First-principles data

compound & system & functional & remark & result \\
\hline
bare monoclinic HfO2(-111) & surface Hf atom (bonded to 6 O, and to Cl of the adsorbate; 1.3 Å below the adsorbate-free surface's top heavy atom; one of 2 alike) beside reacted SiH3Cl (split into SiH3 (on O) and Cl (on Hf)), coverage 0.76 per nm² & HSE06 ΔSCF on r²SCAN+rVV10 geometries & its lab check passed, but had no case like this; other products may be lower; less sure for a transition metal in a compound & hafnium 4f7/2 core-electron binding energy shift (ΔCEBE) from the same level in the substrate 0.16 eV \\
amorphous InZnO_x (In/Zn = 1/1) & O atom (bonded to 2 In and 2 Zn; 2.89 Å from the defect) at an O vacancy (charge +2; the missing O was bonded to 2 In and 2 Zn; nearest metals In at 2.4 Å, In at 2.7 Å, Zn at 2.7 Å, Zn at 2.7 Å and Zn at 2.7 Å) & r2SCAN & such values missed their lab check; a learned potential made the glass; the sign means little, as η is near 1 & ¹⁷O quadrupolar coupling constant C_Q -2.09 MHz; quadrupolar asymmetry 0.95 \\
wurtzite GaN & defect pair of Si replacing Ga and Cd replacing Ga, charge +1, spin 1/2, about C1 symmetry, nucleus: Ga with 4 N at 1.93 to 1.97 Å, 5.16 Å from the atom with the most spin & HSE06 & the isotropic part lacks core polarization & isotropic hyperfine parameter a(⁶⁹Ga) -18.1 MHz; axial hyperfine coupling constant b of ⁶⁹Ga (with A∥ = a + 2b) 2.49 MHz \\
amorphous indium gallium zinc oxide with an atomic ratio of In:Ga:Zn = 2:3:1 & O atom (of a hydroxyl; neighbours Ga at 2.10 Å (which has 6 O), In at 2.29 Å (6 O), Zn at 2.32 Å (5 O); H at 0.989 Å; 0.99 Å from the defect) at interstitial H (charge +1; as a hydroxyl; nearest metals Ga at 2.5 Å, Zn at 2.6 Å, Zn at 2.8 Å, In at 2.9 Å and In at 2.9 Å), 1 eV line broadening, absolute energy scale set by the measured peak of ZnO & r²SCAN with half a core hole & not checked against measurements; a learned potential made the glass & absolute height of the 1st of 2 peaks in the oxygen K-edge absorption spectrum 0.78 Mb; O K-edge XANES peak height (absolute cross section, 2nd of 2 peaks) 1.68 Mb \\
the reaction SiF2I* → SiF2* + I* on Si-terminated ZrSi2(021) (axes c < a < b) & - & rev-vdW-DF2 & - & length of the breaking Si-I bond in the transition state 3.06 Å; abs(ν$_{imag}$) at the TS, rigid slab 8 cm-1; q$_{Bader}$(ads) at the TS -0.53 e; ZPVE correction to the forward barrier height -0.03 eV \\
non-crystalline Ga$_2$O$_3$ & O atom (bonded to 3 Ga; 3.75 Å from the defect) at an O vacancy with one H 3.0 Å away (charge -1; as H on metal; the missing O was bonded to 3 Ga; the metals nearest to the vacant site are Ga at 1.5 Å, Ga at 1.8 Å, Ga at 2.3 Å, Ga at 3.2 Å and Ga at 3.5 Å) & LAK on r²SCAN geometries & such values missed their lab check; a learned potential made the glass; metals trap two of the electrons & ¹⁷O quadrupolar coupling constant C_Q 4.87 MHz \\
melt-quenched amorphous InGaZnO$_4$ (quench rate 3 K/ps) & O atom (bonded to 2 Ga and 2 Zn; to 1 Ga and 2 Zn without the defect; 3.17 Å from the defect) at an O vacancy holding one H (charge -1; as H on metal; the missing O was bonded to 2 In and 2 Zn; nearest metals In at 1.7 Å, Zn at 1.9 Å, In at 2.1 Å, Zn at 2.4 Å and Ga at 3.4 Å) & r2SCAN & such values missed their lab check; a learned potential made the glass; it may ionize in a larger cell; metals trap two of the electrons, and in HSE06 such forms are almost never as stable as charge +1 & ¹⁷O quadrupolar coupling constant C_Q 1.95 MHz; quadrupolar asymmetry 0.57 \\
a-HfO$_2$-coated a-InGa$_3$Zn$_2$O$_8$ & Ga atom (bonded to 4 O at 1.84 to 1.87 Å; 2.4 Å from the defect's centre; 2.3 Å into the amorphous InGa3Zn2O8 from the interface) at an O vacancy with added H (charge +3; 4.2 Å into the amorphous InGa3Zn2O8 from the interface) in a stack & HSE06 ΔSCF & atoms' shifts narrowly missed their lab check; one small model of the interface; includes a wider rearrangement of the stack; atoms move off their sites; the passivant doesn't stay bonded at the defect & Ga 2p BE shift vs. the same atom without the defect 1.05 eV \\
reactant complex of the gas-phase ligand exchange Ni(Me-amd)2 + AlH3 → NiH(Me-amd) + AlH2(Me-amd) & singlet; Me-amd: N,N'-dimethylacetamidinate & PBE0-D3(BJ)//ωB97X-D3(BJ) & not checked against measurements; spin-contaminated & ΔH_298 with respect to the isolated reactants -144.0 kJ mol⁻¹ \\
amorphous In-Ga oxide (In:Ga = 1:2) & O atom (of a hydroxyl; neighbours Ga at 1.87 Å (which has 4 O), Ga at 1.88 Å (4 O); H at 1.089 Å; 1.09 Å from the defect) at interstitial H (charge -1; as a hydroxyl; nearest metals Ga at 2.4 Å, Ga at 2.4 Å, Ga at 2.5 Å, Ga at 2.7 Å and In at 2.9 Å) & r2SCAN & such values missed their lab check; a learned potential made the glass; metals trap two of the electrons, and in HSE06 such forms are almost never as stable as charge +1; includes a lasting rearrangement of the glass & ¹⁷O quadrupolar coupling constant C_Q 5.46 MHz; quadrupolar asymmetry 0.14 \\
alpha-Al$_2$O$_3$ & Ta interstitial defect, charge 0, spin 1/2, about C1 symmetry, nucleus: O with 3 Al at 1.83 to 1.93 Å and 1 Ta at 2.16 Å, 2.16 Å from the atom with the most spin & r²SCAN on HSE06 geometries & in a test radical the isotropic part was over 25% off the all-electron value & isotropic part of the ¹⁷O hyperfine tensor -7.05 MHz; uniaxial hyperfine constant b of the oxygen-17 nucleus (A∥ = a + 2b) -4.45 MHz \\
an O vacancy with 2 N in place of 2 O beside it near the interface of Al2O3 on Al0.25Ga0.75N(0001) & 0.8 Å into the amorphous Al2O3 from interface 1, the Ga face, (0001), of Al0.25Ga0.75N against Al2O3 & TASK & one site in one model; a metastable level in HSE06; the same calculation in HSE06 missed its lab check & 0/-1 trap level above the Al$_{0.25}$Ga$_{0.75}$N valence band edge 3.21 eV; -1/-2 trap level above the Al$_{0.25}$Ga$_{0.75}$N valence band edge 3.05 eV \\